GGA-PBEsol gives CdMnS2 in Cm (-0.5% biaxial strain in the (100) plane) a largest single-site spin moment (m_max) of 4.081 Bohr magnetons, a strain energy per atom of 0.364 meV atom⁻¹ and a mean in-plane stress (negative in compression) of -0.468 GPa.

SOGGA gives NiB₂O₄ in C2/c (↑↑↓↓) a largest single-site spin moment (m_max) of 1.585 Bohr magnetons and an energy measured from the state obtained with initially parallel spins of -0.094 meV per Ni atom.

GGA-PBEsol predicts that AlCuF₆ in R3̄ has a largest single-site spin moment (m_max) of 1.144 Bohr magnetons.

r²SCAN gives In₃Co₃V₂O₁₄ in Cm a largest single-site spin moment (m_max) of 2.910 Bohr magnetons.

DFT-LDA predicts that CrCl₂ in Cmc2₁ (remark: not the ground state) has a largest single-site spin moment (m_max) of 3.356 Bohr magnetons. Experimentally, CrCl2 (distorted rutile, Pnnm) has an ordered moment of 3.86 μB (for Cr).

r2SCAN+rVV10 predicts that MnTe in R3̄m has a largest single-site spin moment (m_max) of 4.308 Bohr magnetons. Experimentally, MnTe (NiAs type, P63/mmc) has an ordered moment of 5 μB (for Mn).

GGA-PBEsol gives CrPtF₆ in P1̄ (magnetic moments reversed on every other (001) plane) a largest single-site spin moment (m_max) of 2.391 Bohr magnetons.

r2SCAN+SOC predicts that BaFeSeO₆ in P312 has a largest single-site spin moment (m_max) of 1.788 Bohr magnetons and a largest magnitude of the atomic orbital moment μL of 0.006 Bohr magnetons.

GGA-PBE gives Mg₂Ni₃B in P4₃32 a largest single-site spin moment (m_max) of 0.000 Bohr magnetons.

N12-SX gives LaMnNP in P4/nmm (+3% equibiaxial strain in (001)) a largest single-site spin moment (m_max) of 1.582 Bohr magnetons.

HSE predicts that CrZn₃Se₄ in P4̄3m (magnetic moments reversed on every other (110) plane) has a largest single-site spin moment (m_max) of 3.687 Bohr magnetons.

r²SCAN gives NaFeSb₂O₆ in R3 (same cell size and shape as NaFeBi₂O₆) a largest single-site spin moment (m_max) of 4.088 Bohr magnetons.

HSEsol gives Cr₃NbHf₂N₆ in P3m1 (at a pressure of 10 GPa) a largest single-site spin moment (m_max) of 2.637 Bohr magnetons.

HSEsol gives MoO2 in Pa-3 a largest single-site spin moment (m_max) of 1.916 Bohr magnetons.

r²SCAN predicts that Rb₂AgHoF₆ in I4/m has a largest single-site spin moment (m_max) of 3.882 Bohr magnetons.

rSCAN predicts that AlFeO₃ in R3̄c has a largest single-site spin moment (m_max) of 4.192 Bohr magnetons.

HSE gives ErAgTe2 in P-421m (at 2 GPa) a largest single-site spin moment (m_max) of 3.000 Bohr magnetons.

r²SCAN predicts that VBiO₃ in Pm3̄m (same cell size and shape as AlBiO₃) (remark: doubtful) has a largest single-site spin moment (m_max) of 1.333 Bohr magnetons.

MS-PBEl gives KGdO₂ in R3̄m a largest single-site spin moment (m_max) of 6.816 Bohr magnetons.

HLE16 predicts that H₄FeO₂Br₂ in C2/m has a largest single-site spin moment (m_max) of 3.594 Bohr magnetons.

PBEsol+SOC predicts that Ni₄B in R3̄m has a largest single-site spin moment (m_max) of 0.362 Bohr magnetons and a largest magnitude of the atomic orbital moment μL of 0.056 Bohr magnetons.

HSE gives MnRh₂SO₈ in P2/m a largest single-site spin moment (m_max) of 3.022 Bohr magnetons.

r²SCAN gives CrGa in Fd3̄m (same cell size and shape as CrAl) a largest single-site spin moment (m_max) of 3.105 Bohr magnetons.

LDA+U gives C₁₄H₂₄N₂NiO₁₅P₄ in C2/c a largest single-site spin moment (m_max) of 1.722 Bohr magnetons.

GGA-PBEsol predicts that Mg₂Pt₉Ir in P4/mmm (remark: doubtful) has a largest single-site spin moment (m_max) of 0.381 Bohr magnetons.

r2SCAN+D3(BJ) gives C₁₂H₁₁Cl₃CoN₆ in P1̄ a largest single-site spin moment (m_max) of 2.472 Bohr magnetons.

r²SCAN gives AcCuTeO6 in P312 a largest single-site spin moment (m_max) of 0.963 Bohr magnetons.

HSE predicts that RaMnTeO₆ in P312 has a largest single-site spin moment (m_max) of 2.938 Bohr magnetons.

GGA-PBE predicts that La₅Ni₂Sn₄ in Pbam has a largest single-site spin moment (m_max) of 0.000 Bohr magnetons.

HSE06+D3(BJ) predicts that Hf₂VS₆ in R3̄ (-1.5% equibiaxial strain in (0001)) has a largest single-site spin moment (m_max) of 1.056 Bohr magnetons.

WC gives LaMn2SiN in Cmcm a largest single-site spin moment (m_max) of 2.925 Bohr magnetons.

B1WC gives Cs₃TbF₆ in Fm3̄m a largest single-site spin moment (m_max) of 5.860 Bohr magnetons.